Compound  Symmetry  Case  Functional  Result  lab value
Ca6IrO  P-31m  -  DFT-r2SCAN  density 2.913 g/cm³; mean distance to the nearest neighbour 2.528 Å; lattice constant a 6.631 Å; lattice constant c 6.718 Å; mean distance from the Ca site to its 2 nearest neighbours 2.606 Å  -
Cu3CS4  I-42m  -  DFT-r2SCAN  density 4.478 g/cm³; mean distance to the nearest neighbour 2.013 Å; lattice constant a 5.026 Å; lattice constant c 9.714 Å; mean distance from the C site to its 4 nearest neighbours 1.860 Å  -
ZnO2  Pa-3  +1% uniaxial strain along [110]  DFT-r2SCAN  density 5.537 g/cm³; mean distance to the nearest neighbour 1.694 Å; shortest distance from Zn to its first shell of neighbours 2.093 Å; longest distance from Zn to its first shell of neighbours 2.111 Å; mean transverse strain -0.311 %  unstrained ZnO2 (Pa-3): density 5.5 g/cm³ (298 K)
NbSI2  C2  -  HSE06+D3  density 4.944 g/cm³; mean distance to the nearest neighbour 2.489 Å; lattice constant a 14.62 Å; lattice constant b 4.826 Å; lattice constant c 7.495 Å; β of the conventional cell 105.8 °  -
Hf4Zn2Sn5  P2/m  -  DFT-r2SCAN  density 10.28 g/cm³; mean distance to the nearest neighbour 2.809 Å; lattice constant a 7.632 Å; lattice constant b 3.111 Å; lattice constant c 9.783 Å; β of the conventional cell 90.26 °  -
Mg4In4Sn  Cm  -  DFT-r2SCAN  density 5.282 g/cm³; mean distance to the nearest neighbour 3.106 Å; lattice constant a 13.86 Å; lattice constant b 4.416 Å; lattice constant c 9.545 Å; β of the conventional cell 133.4 °  -
Ti5Au7  C2/m  -  DFT-r2SCAN  density 13.28 g/cm³; mean distance to the nearest neighbour 2.815 Å; lattice constant a 9.091 Å; lattice constant b 4.015 Å; lattice constant c 11.69 Å; β of the conventional cell 108.4 °  -
Cd2Zn3Se3Te2  Cm  -  DFT-HSE06  density 5.490 g/cm³; mean distance to the nearest neighbour 2.546 Å; lattice constant a 14.20 Å; lattice constant b 4.265 Å; lattice constant c 10.50 Å; β of the conventional cell 119.7 °  -
MgTe2O5  C2/c  -  DFT-PBEsol  density 5.312 g/cm³; mean distance to the nearest neighbour 1.935 Å; lattice constant a 8.303 Å; lattice constant b 11.06 Å; lattice constant c 5.201 Å; β of the conventional cell 109.8 °  -
Sr2PbTiO6  P4mm  -  DFT-PBEsol  density 6.226 g/cm³; mean distance to the nearest neighbour 2.095 Å; lattice constant a 3.931 Å; lattice constant c 9.083 Å; mean distance from the Pb site to its 6 nearest neighbours 2.217 Å  -
HfTiRuFe  P4mm  -  DFT-r2SCAN  density 10.73 g/cm³; mean distance to the nearest neighbour 2.650 Å; lattice constant a 3.099 Å; lattice constant c 6.179 Å; mean distance from the Fe site to its 14 nearest neighbours 2.846 Å  -
Ag4InGaB2S8  C2  -  DFT-HSE06  density 4.749 g/cm³; mean distance to the nearest neighbour 2.146 Å; lattice constant a 7.972 Å; lattice constant b 9.825 Å; lattice constant c 7.983 Å; β of the conventional cell 90.01 °  -
In5SnBi2AsTe  P1  -  DFT-r2SCAN  density 6.131 g/cm³; mean distance to the nearest neighbour 2.771 Å; lattice constant a 6.584 Å; lattice constant b 8.045 Å; lattice constant c 8.049 Å; mean distance from the Bi site to its 4 nearest neighbours 2.918 Å  -
Au5AgP  P4/mmm  -  DFT-r2SCAN  density 14.93 g/cm³; mean distance to the nearest neighbour 2.682 Å; lattice constant a 4.232 Å; lattice constant c 6.977 Å; mean distance from the Au site to its first shell of neighbours 2.798 Å  -
Ni3Ag3Ga2  Pmmm  -  DFT-r2SCAN  density 9.615 g/cm³; mean distance to the nearest neighbour 2.606 Å; lattice constant a 3.871 Å; lattice constant b 3.877 Å; lattice constant c 7.354 Å; mean distance from the Ag site to its 12 nearest neighbours 2.715 Å  -
Ti3Ni3PtSb4  Cm  -  DFT-r2SCAN  density 7.939 g/cm³; mean distance to the nearest neighbour 2.521 Å; lattice constant a 8.416 Å; lattice constant b 8.460 Å; lattice constant c 7.194 Å; β of the conventional cell 125.1 °  -